We ran the learned potential PET-MAD, at its own relaxed structure and not DFT's on Cs4SbBr in I41/amd and found that its volume in a learned potential, at its own relaxed structure is 59.79 Å³ per atom, its formation energy in a learned potential, at its own relaxed structures is -1.011 eV per atom and its energy above rivals in a learned potential, at its own relaxed structures is 23 meV per atom.
We ran the learned potential PET-OMATPES, at its own relaxed structure and not DFT's on Mn3 O9 Sr4 in No. 44 and found that its volume in a learned potential, at its own relaxed structure is 13.17 Å³ per atom, its formation energy in a learned potential, at its own relaxed structures is -2.649 eV per atom and its energy above rivals in a learned potential, at its own relaxed structures is 43 meV per atom.